First-principles data

| Crystal | Space group | System | Theory | Remark | Formation energy [eV] |
|---|---|---|---|---|---|
| CuAu-ordered Ga2PAs | P-4m2 | neutral Ga-on-As antisite, 32-atom cell, from the pure elements | rSCAN | doubtful: it includes the strain energy of another functional's geometry | 2.61 |
| Ge2SiN4 | Pm | neutral N-site vacancy (VN) (site 8 of 8), 42-atom supercell, referenced to the pure elements | DFT-r2SCAN | - | 4.86 |
| TaW3N4 | C2 | neutral interstitial C atom (C_i), 24-atom supercell, referenced to the pure elements | DFT-PBE | - | 3.74 |
| silicon | Ia-3 | neutral interstitial H atom (H_i), 32-atom supercell, referenced to the pure elements | DFT-r2SCAN | doubtful: it includes the strain energy of another functional's geometry | 0.81 |